Computed values

## amorphous InGaZnO4 quenched at 3 K/ps, O atom (bonded to 1 In and 2 Ga; 2.55 Å from the defect) at an O vacancy holding one H (charge -1; as H on metal; the missing O was bonded to 2 In and 1 Zn; nearest metals Zn at 1.4 Å, Ga at 1.5 Å, In at 2.4 Å, Zn at 2.9 Å and Zn at 3.5 Å)
r2SCAN results
remark: not checked against measurements; a learned potential made the glass; metals trap two of the electrons, and in HSE06 such forms are almost never as stable as charge +1; without the cell's charged background, about 0.2 eV higher per unit of positive charge; with the core hole its sign may differ
initial-state O 1s core-level shift (CLS) from the mean O binding energy in the defect-free film: -0.18 eV
initial-state contribution to the O 1s binding energy shift, referenced to the same atom with no defect present: 0.09 eV